Computed values

* Ga$_{4}$P$_{2}$AsSb (space group R3m, #160): PET-OMat-S (machine-learned potential) (remark: without LO-TO splitting) highest zone-center phonon 346 cm⁻¹
* Bi$_{2}$TaSbO$_{8}$ (space group Cmmm, #65): r2SCAN volume 14.2 Å³ per atom